Calculated properties

RPBE gives Y at the Σ5 (001) twist GB in fcc Cu (1 solute atom per 0.64 nm²) (remark: only its sign in r2SCAN was checked against measurements) a Rice-Wang change in work of separation per solute atom, solute at its most stable site on either fracture surface (negative if embrittling) of -0.31 eV.